First-principles data

1. ScNiZn (Cmcm, No. 63), (001) slab, without spin polarization: DFT-r2SCAN WF 3.9 eV
2. wurtzite-stannite Cu₂MgSiSe₄: DD-r2SCANH with spin-orbit coupling computed E_gap 2.3 eV
3. TlIn₂I₃ (Cmcm, No. 63): r2SCAN+rVV10 formation energy from the elements -0.6 eV/atom
4. Nd₃B₂N₄ (Immm, No. 71), (110) slab: DFT-r2SCAN WF 2.5 eV